Computed values

We ran r2SCAN+U on NaNp2F9 [Pnma] and found that its net magnetic moment is 0.5 μB/atom.
When orthorhombic CeAsSe [Pnma] is calculated with r2SCAN, the net magnetic moment is 0.3 μB/atom.
We ran r2SCAN on tetragonal WNi14Ga [P4/mmm] and found that its net magnetic moment is 0.4 μB/atom.
We ran r2SCAN on tetragonal V5Ge2Si [I4/mcm] and found that its net magnetic moment is 0.0 μB/atom.
We ran r2SCAN on cubic Co5PdSe8 [F-43m] and found that its net magnetic moment is 0.1 μB/atom.
When CsTlCo2Br6 [C2/c] is calculated with r2SCAN+U+rVV10, the net magnetic moment is 0.0 μB/atom.
When Rb2RuTa3O12 [R-3m] is calculated with r2SCAN, the net magnetic moment is 0.1 μB/atom.
When tetragonal MnAu4Al2 [I4/mmm] is calculated with r2SCAN, the net magnetic moment is 0.0 μB/atom.